Computed values

Formula, System, Theory, Average S-Zn bond length to the surface [angstrom], Mean fragment charge (Bader) for the largest adsorbed piece of a molecule [e], "Inhibitor-induced change in the dipole moment of the cell, relative to the uninhibited surface, positive if its positive end points away from the surface [e Å]"
hydroxylated w-ZnO(0001) with 5.6 bridging OH nm⁻², "full inhibitor layer of butanethiol (bound by BuSH + OH* → C4H9S* + H2O), 1.44 nm² surface unit cell, packing density 5.5 molecules/nm²", r2SCAN+rVV10, 2.40, -0.49, -0.66